Simulation summary

ordered InAs₀.₇₅P₀.₂₅ (space group Pmm2), start: r²SCAN / GW (G0W0@r2SCAN) / calculated energy gap 0.6 eV
Cd2Si2As3P (space group C2), interstitial Co / the study of a defect (r2SCAN, against HSE06's band edges) / defect formation enthalpy at mid-gap E_F under the growth conditions most favourable to the defect 2.45 eV / interstitial E_f at E_F = E_g/2 (elemental chemical potential) 1.64 eV
AsN₉ (010) surface (space group P2₁/c) / r2SCAN+rVV10 / surface energy per unit area 0.2 J m-2
BaCa2I6 (space group P-31m) / r2SCAN+rVV10 / net spin moment 0.0 μB/atom
Hf₂NbMn₈Al (space group P3m1) / r²SCAN / formation energy per atom -0.1 eV atom⁻¹
Ti₃₂C₂₄N₈S (space group Cm), no spin / r²SCAN / formation energy per atom -1.2 eV atom⁻¹
CsPaO₃ (space group Pm-3m) / r²SCAN (remark: no self-trapped carrier was found) / self-trapped hole (STH) binding energy 0.00 eV
MgMo₂O₄ (space group Fd-3m), neutral vacant oxygen site / r2SCAN+U / change in net magnetic moment per vacancy 0.00 μ_B
La3AlCl3 (space group Pm-3m) / r2SCAN+rVV10 / D_calc 4.27 g/cc / formation energy with respect to competing phases 27 meV per atom / cohesion energy 4.70 eV atom⁻¹ / density of states at the Fermi energy 0.22 per eV per atom
SrPt₃Al₂ (10-10) surface (space group P6/mmm) / r²SCAN / surface energy per unit area 1.5 J m-2
Rb₂Mo(O₂)₄ (001) surface (space group P2₁/c) / r2SCAN+rVV10 (remark: about 0.6 eV more on a face of like energy) / CBM depth below vacuum (semi-local functional) 2.94 eV / ionisation energy I at the semilocal level 4.87 eV
Fe₃NiSi (space group P2₁3) / r²SCAN / D_calc 7.31 g/cc / formation energy with respect to competing phases 4 meV per atom / cohesion energy 4.92 eV atom⁻¹ / density of states at the Fermi energy 0.71 per eV per atom
Pb₂Sb₂Te₅ (space group P-3m1) / HSE / calculated minimum direct band gap 0.69 eV / calculated E_g (with SOC) 0.14 eV
MnPd₆Bi (space group P4/mmm), face: (1 1 2) / r2SCAN+rVV10 / E_surf of the energetically most favourable (112) termination 1.23 J m-2 / (112) work function for the energetically most favorable termination 4.59 eV
TaFe₂B₂ (space group I4/mmm) / r2SCAN+rVV10 / shear modulus 159 GPa / E-modulus 399 GPa
CrIr₇N₁₆ (space group P1) / r²SCAN / largest local moment 2.15 μ_B / saturation magnetic polarisation J_s 0.00 T / Fermi-level spin polarization magnitude 0.00 % / energy change from FM to the most stable non-FM ordering -18.6 meV per magnetic atom
Sc₉Mg₃O₂ (space group P-3m1) / r²SCAN / formation energy per atom -0.9 eV atom⁻¹
Ca₂NiTeO₆ (space group P2₁/c) / HSE / calculated minimum direct band gap 4.15 eV / calculated E_g (with SOC) 4.14 eV
Sr₃Ir₂O₇ (space group P2/c) / r2SCAN+rVV10 / formation energy per atom -2.1 eV atom⁻¹
NbIBr3 (space group Immm) / HSE / calculated minimum direct band gap 1.71 eV / calculated E_g (with SOC) 1.59 eV
LiBiBr4 (space group P2/c) / r2SCAN+rVV10 / calculated energy gap 3.1 eV
K₂Se₃ (space group Cmc2₁) / HSE / calculated minimum direct band gap 1.61 eV / calculated E_g (with SOC) 1.48 eV
Ag₂HgGeSe₃S (space group Cm), nickel on the silver site / the study of a defect (r2SCAN+rVV10, along one configuration coordinate) / defect emission linewidth (FWHM) at T = 300 K 0.23 eV / defect Huang-Rhys factor S 7.2
6H-Ba₃SrTa₂O₉ / r²SCAN / formation energy per atom -3.3 eV atom⁻¹
Cs₄Sc₄NbP₇S₂₈ (space group P1) / HSEsol / calculated E_g (with SOC) 2.80 eV / D_calc 2.74 g/cc / formation energy with respect to competing phases 19 meV per atom
AgHg₂AlTe₄ (space group I-42m) / the study of doping limits (r2SCAN+rVV10, against HSE06's band edges) / E_C − E_F at the n-type doping limit 0.13 eV / p-type pinning level E_pin − E_VBM 0.31 eV / larger of the doping-limit offsets E_C − E_lim(n) and E_lim(p) − E_V 0.31 eV
Mn₃CoSi (space group P2₁3) / r²SCAN / atomic volume 12 Å^3/atom
Lu₇Bi₈ScO₃₂ (110) surface (space group I222) / r²SCAN (remark: may be polar) / surface energy per unit area 1.2 J m-2
ordered GeSe₀.₇₅S₀.₂₅ (space group P-1), neutral vacant germanium site / r2SCAN+rVV10 / change in net magnetic moment per vacancy 0.00 μ_B
Ba₄Ga₂O₇ (space group P2₁/c) / r²SCAN / D_calc 5.85 g/cc / formation energy with respect to competing phases -41 meV per atom / cohesion energy 5.25 eV atom⁻¹
Y₈WSi₇O₂₈ (space group Cm) / r2SCAN0 (remark: the magnetic order is undecided) / net spin moment 0.0 μB/atom
Cu₂FeSnSe₄ (space group I-42m) / r²SCAN / shear modulus 24 GPa / E-modulus 65 GPa